Computed values

compound, space group, case, functional, remark, result
SrMgZnF₆, P3̄1c, vacancy on the strontium sublattice (V_Sr), r2SCAN with HSE06 band edges, further charges may be stable, trap level Et − Ev (-1/-2) 3.00 eV; trap depth Ec − Et (-1/-2) 4.86 eV
cubic strontium hafnium oxide, -, "(110) slab, a half layer of O termination above SrHfO, from the bulk band edges", r2SCAN, -, CBM depth below vacuum 1.95 eV
Y2S3, Pnma, "(100) surface, ending in S over Y and S", r2SCAN, -, surface formation energy 0.67 J m⁻²
BaCu₂GeS₄, P3₁21, "(101̄0) slab, S termination above S and BaCu", r2SCAN, -, filled surface-state position with respect to the VB maximum 0.18 eV; energy separation of unfilled surface states below the conduction-band bottom 0.16 eV; azimuthally averaged tensile surface stress 0.2 N/m
LaGe5, Immm, "(103) surface, ending in LaGe5 over LaGe5", r2SCAN, -, azimuthally averaged tensile surface stress 1.1 N/m
Hf₀.₈₇₅Mo₀.₁₂₅O₂, P2₁/c, randomly substituted solid solution, r2SCAN, -, volume per atom 11.4 Å3/atom
c-indium sesquioxide, -, pair made of a vacancy on the indium sublattice and fluorine at the oxygen position (V_In–F_O), r2SCAN, the host may rearrange around F_O–v_In(+2); the host may rearrange around F_O–v_In(+1), trap level Et − Ev (+2/+1) -0.03 eV
Na₁₄Mg₂Te₉, P3̄, cobalt at the magnesium position (Co_Mg), r2SCAN+rVV10 with HSE06 band edges, -, no-phonon line energy for hole trapping by the defect in charge state -1 2.57 eV; Franck-Condon shift dFC for capture of a hole by a center of charge -1 0.32 eV; mean phonon energy ħω for hole capture at q = -1 20 meV; lower bound on the Huang–Rhys factor S for hole capture in charge state -1 16.4; classical NMP hole-capture barrier (initial charge state -1) 3.91 eV; luminescence band maximum for radiative capture of a hole by the defect with charge -1 2.24 eV